InLaSr2S4 in Cmmm by r2SCAN+rVV10 -> net magnetization 0.00 μB per atom
ZrGa3Al in P4/mmm by PBE -> net magnetization 0.00 μB per atom